Calculated properties

Within HSE06 + a hydrogenic model with r²SCAN's band mass, interstitial Li in GaAlSb2 (P-4m2) (an ordered alloy) (remark: a lower state may be missing; spin-orbit coupling matters here, and is left out; this method missed its lab check) is found to have a (+1/0) thermodynamic transition level above the valence band edge of 1.08 eV and a (+1/0) thermodynamic transition level below the conduction band edge of 0.01 eV.